compound  space group  case  theory  remark  formation energy per atom [eV per atom]
Al1 Hf4 N3  P63/mmc, no. 194  -  MACE-MPA-0 (machine-learned potential)  -  -1.44
S2 Se2 Sn1 Zr1  Pm, no. 6  -  PET-MAD-S 1.6 (machine-learned potential)  doubtful: it includes the strain energy of another functional's geometry  -1.04
Ag4 Br1 Cl5 Hg2  P3m1, no. 156  -  PBE  -  -0.40
GaYN2  P4/mmm  -  LDA  doubtful: it includes the strain energy of another functional's geometry  -0.99
Ba2PbSnO6  P4/mmm  -  PBE  doubtful: it includes the strain energy of another functional's geometry  -1.81
Na2Ga2S3Se  Pm  -  PET-MAD-S 1.6 (machine-learned potential)  doubtful: it relaxed to a cell whose proportions differ from the given one's by over 8%  -0.67
InCl3 (indium(III) chloride)  -  sheet  r2SCAN  -  -1.37
Ge2 N8 Si3 Sn1  Pm, no. 6  -  PBEsol  doubtful: it includes the strain energy of another functional's geometry  -0.52
Pt2NiCu3  Cm  -  PBEsol  -  -0.10
As1 Ga1 In1 P1  P3m1, no. 156  -  PET-OMat-S (machine-learned potential)  -  -0.24
W4Se3Te5  P3m1  -  LDA  doubtful: it includes the strain energy of another functional's geometry  -0.21
Nb1 O6 Sc2 Sr1  R32, no. 155  -  LDA  -  -3.23
TiSnS4  P-3m1  -  LDA  doubtful: it includes the strain energy of another functional's geometry  -0.95
Cu1 Mn1 Se1 Te1  Fmm2, no. 42  -  PBE  not the ground state; doubtful: it includes the strain energy of another functional's geometry  -0.14
As2 Mo1 P2 W1  Cm, no. 8  -  r2SCAN  -  -0.29
Ir1 Mo4 Nb2 Pt1  Pm, no. 6  -  PET-OMAD-S (machine-learned potential)  -  -0.22